DFT (r2SCAN) predicts that the S_Se^0 defect in CdAl2S3Se (P1, #1) (35-atom cell, from the pure elements) has a formation energy E_f of -0.37 eV.
hybrid DFT (HSE06) predicts that the Cr_V defect in TiVO4 (Pca2_1, #29) (25% Cr) has a cell spin magnetic moment of 5 Bohr magnetons and a maximum spin magnetic moment on a single atom of 2.553 Bohr magnetons.
HISS gives a sheet of SnGeO3 (R-3) (2 layers) an E_vac − E_CBM of 2.32 eV.
r²SCAN+SOC gives the (001) surface of Ba3Sr (Cmcm) (13.7 Å film) an electron work function of 2.43 eV.
r²SCAN+rVV10 predicts that ordered SnS0.5Se0.5 (Pmc2_1, #26) has a unit-cell parameter a of 4.041 Å, a cell length b of 4.532 Å, a c-axis lattice parameter of 11.40 Å, a ρ_calc of 5.542 g/cm3, an average nearest-neighbor distance of 2.663 Å and an average layer spacing d_avg of 5.700 Å.
DFT (r2SCAN) gives the (10-10) surface of LuCuIn (P-62m) (6.3 Å film) an average nearest-neighbor distance of 2.739 Å, a height difference between the highest and lowest nuclei in the film of 4.820 Å and a minimum atomic pair distance r_min of 2.671 Å.
DFT (r2SCAN) gives Ti4Zr2C5 (C2/m) a unit-cell parameter a of 6.003 Å, a cell length b of 3.467 Å and a c-axis lattice parameter of 13.63 Å.
HSE03 gives the (100) surface of Ta8Nb5 (P-1) (15.7 Å film) (remark: doubtful: it includes the strain energy of another functional's geometry) a γ_surf of 2.61 J m⁻².
r²SCAN+SOC predicts that B substituting for N in RuN2 (Pnnm) (1 in 16) (remark: doubtful: it includes the strain energy of another functional's geometry) has a substitution energy E_sub of 0.20 eV.
HSEsol predicts that the (110) surface of ScCuSSe (C2/m) (10.7 Å film) (remark: doubtful: it includes the strain energy of another functional's geometry) has a γ_surf of 0.70 J m⁻².
r²SCAN+D3(BJ)-ATM gives the (100) surface of AuCu (I41/amd) (11.3 Å film) an electron work function of 4.64 eV.
DFT (PBEsol) predicts that an Ir2Co4Pt(100) slab (Imm2, #44) (5.2 Å film) has a total magnetic moment per atom of 1.12 μ_B/atom.
When Ag2Se (orthorhombic, P212121) is measured, the density is 8.2 g/cm³. DFT (PBEsol) gives Ag2Se (Pnma, #62) a unit-cell parameter a of 6.998 Å, a cell length b of 4.819 Å, a c-axis lattice parameter of 6.909 Å, a ρ_calc of 8.401 g/cm3, an average nearest-neighbor distance of 2.683 Å and a minimum atomic pair distance r_min of 2.650 Å.
hybrid DFT (HSE06) gives the Si_O defect in tetragonal rutile VO2 (25% Si) a cell spin magnetic moment of 2 Bohr magnetons and a maximum spin magnetic moment on a single atom of 1.460 Bohr magnetons.
LAK predicts that SrCrF4 (I4/mcm, #140) has a calculated widest gap in the density of states around EF of 2.518 eV and a calculated E_LUMO − E_HOMO of 2.518 eV.
optB88-vdW gives a TaAu5(10-10) slab (P-62m, #189) (4.3 Å film) a density of states within about 0.2 eV of the Fermi energy of 1.252 states/eV per atom.
DFT (r2SCAN) gives the Nb_Ta defect in Ta2WN3 (P31m, #157) (1 in 12) a unit-cell parameter a of 5.188 Å, a c-axis lattice parameter of 2.900 Å, a mean dopant-site bond length (CN = 6) of 2.181 Å and an atomic volume change ΔΩ/Ω0 of 0.052 %.
MGGAC predicts that the Zr_Cu defect in B2 PdCu (Pm-3m, #221) (1 in 16) (remark: doubtful: the average over energy may be far from the value at the Fermi level itself, and can even change the other way) has a density of states within about 0.4 eV of the Fermi energy of 0.379 states/eV per atom.
PET-OMat-S (machine-learned potential) gives Mn2FeGeN (I4/mcm) an enthalpy of formation of -0.25 eV atom⁻¹.
r²SCAN+rVV10 gives the V_N^0 defect (site 5 of 6) in Zr2TiNb3N6 (P3m1, #156) (48-atom cell, from the pure elements) a formation energy E_f of 3.13 eV.
DFT (r2SCAN) gives InGaAl2B2Sb6 (C2) an average nearest-neighbor distance around In (CN = 4) of 2.748 Å and an average nearest-neighbor distance around Ga (CN = 4) of 2.622 Å.
mBJ predicts that the C_B defect (4-fold site) in KB3H8 (P2_1/m, #11) (1 in 12) has a cell spin magnetic moment of 1 Bohr magnetons and a maximum spin magnetic moment on a single atom of 0.280 Bohr magnetons.
hybrid DFT (HSE06) gives the P_S defect (3-fold site) in CoS2Cl2 (C2/m, #12) (1 in 12) a calculated widest gap in the density of states around EF of 0.991 eV, a calculated E_LUMO − E_HOMO of 0.991 eV, a cell spin magnetic moment of 1 Bohr magnetons and a maximum spin magnetic moment on a single atom of 0.270 Bohr magnetons.
HSE06+D3(BJ) gives a sheet of WSSe (Pmma) (2 layers) an E_vac − E_CBM of 3.69 eV.
DFT (r2SCAN) predicts that the V_Cs^0 defect in Cs2ZnS2 (Ibam, #72) (30-atom cell) has a cell spin magnetic moment of 1 Bohr magnetons and a maximum spin magnetic moment on a single atom of 0.275 Bohr magnetons.
HSEsol gives the Fe_Sn defect in alpha-Sn (6.25% Fe) (remark: doubtful) a near-EF spin polarization of 11.76 %.
DFT (r2SCAN) gives the V_Sn^0 defect (next to 2 Ge and 2 Si) in Sn3Ge4Si5 (Cm, #8) (24-atom cell) a density of states within about 0.4 eV of the Fermi energy of 0.174 states/eV per atom.
WC predicts that Sr3CaPd4P4 (Pmm2) (remark: doubtful: it includes the strain energy of another functional's geometry) has an enthalpy of formation of -1.08 eV atom⁻¹.
hybrid DFT (HSE06) predicts that a film, in (10-10) orientation, of Ca2Ag (about 7 Å thick, with Mg for the outermost Ca) has a density of states within about 0.2 eV of the Fermi energy of 0.604 states/eV per atom.
SCAN+rVV10 gives the V_Al^0 defect in Hf3CrAl3Ge2 (P31m, #157) (27-atom cell) a density of states within about 0.4 eV of the Fermi energy of 0.501 states/eV per atom, a near-EF spin polarization of -22.76 %, a cell spin magnetic moment of 4.477 Bohr magnetons and a maximum spin magnetic moment on a single atom of 2.416 Bohr magnetons.
hybrid DFT (HSE06) gives the As_S defect (next to 1 Ag and 3 In) in AgInS2 (Pmn2_1, #31) (1 in 16) a density of states within about 0.4 eV of the Fermi energy of 0.107 states/eV per atom.
DFT (PBEsol) predicts that B substituting for C in Sc2C3N6 (R-3c) (1 in 12) has a substitution energy E_sub of 0.98 eV.